Calculated properties

compound; system; functional; remark; result
missing O atom with N added, near the boundary of amorphous SiO2 on amorphous InGaZnO4; depth in a-InGaZnO4 = 0.8 Å, relative to interface 1; HSE06 hybrid DFT; "one site in one model; the glass itself may hold the carrier; includes a wider rearrangement of the stack; this method missed its lab check"; (+3/0) charge transition level above the a-InGaZnO4 VBM 2.08 eV
oxygen interstitial close to the amorphous Al2O3/amorphous InGaZnO4 interface; 3.9 Å into the amorphous InGaZnO4 from interface 1, bonded to 1 Ga + 2 O at charge +2, bonded to 1 Ga + 2 In at charge -2; r2SCAN meta-GGA; "one site in one model; a metastable level in HSE06; the glass itself may hold the carrier; the same calculation in HSE06 missed its lab check"; "(0/-1) charge transition level above the a-InGaZnO4 VBM 0.73 eV; (-1/-2) charge transition level above the a-InGaZnO4 VBM 0.84 eV"
O vacancy with 2 added H atoms near the amorphous HfO2/amorphous InGaZnO4 interface; depth in a-InGaZnO4 = 6.3 Å, relative to interface 1; HISS; "one site in one model; one charge is only metastable; the glass itself may hold the carrier; the passivant doesn't stay bonded at the defect; a nearby site is lower; a lower state of another sort isn't counted; includes a wider rearrangement of the stack; the same calculation in HSE06 missed its lab check"; (+4/+3) charge transition level above the a-InGaZnO4 VBM 4.17 eV